First-principles data

Within GGA-PBE, the (010) surface of TiPtSi2 (P21/m) (7.4 Å film) is found to have a vacuum work function of 4.39 eV. A freestanding sheet of HfSeTe (P3m1) (4-layer) was studied in PBE+D3(BJ) (remark: doubtful), where its vacuum work function equals 4.87 eV. A (100)-oriented surface of BaSrCuO3 (barium strontium copper oxide) (Pmmn) (3.7 Å thin film) was studied in vdW-DF2, where its vacuum work function equals 1.02 eV. Within GGA-PBEsol, a freestanding sheet of SnHfS2Se2 is found to have a vacuum work function of 6.13 eV. Within vdW-DF-C09, a (010)-oriented surface of WRuO4 (tungsten ruthenium oxide) (Cmmm) (6.8 Å thin film) is found to have a vacuum work function of 5.55 eV. Within GGA-PBE, a (0001)-oriented film of niobium disilicide (ca. 9 Å thick, outermost niobium exchanged for chromium) is found to have a vacuum work function of 4.47 eV. A (001) film of HfNi4As2 (about 8 Å thick (on the ordered crystal's own axes), with Co for the outermost Ni) was studied in revPBE, where its vacuum work function equals 4.26 eV. Ge6SiC (11-20) (P3m1) (5.7 Å thin film) was studied in LDA, where its vacuum work function equals 4.69 eV. Within LDA, a (100)-oriented surface of CaMnSi (calcium manganese silicide) (P4/nmm) (5.9 Å thin film) is found to have a vacuum work function of 3.36 eV. CsCl-type FeCo (110) (6.0 Å thin film) was studied in GGA-PBE, where its vacuum work function equals 4.83 eV. A (111) film of Ag3Zn (about 9 Å thick, with Pt for the outermost Ag) was studied in WC, where its vacuum work function equals 5.36 eV. Within GGA-PBE, Ta3Ge4Si2 (001) (C222) (20.0 Å thin film) is found to have a vacuum work function of 4.52 eV.